1. orthorhombic tridymite (SiO2) (C2221), +3.38% shear strain between [001] and [010]: Vashishta (force field) energy difference ΔE with respect to the unstrained lattice -1.705 meV atom⁻¹, σ_shear 1.322 GPa
2. Sb₂STe₂ (No. 8), at 1.5 GPa: r2SCAN+D3(BJ) calculated minimum direct energy gap 0.281 eV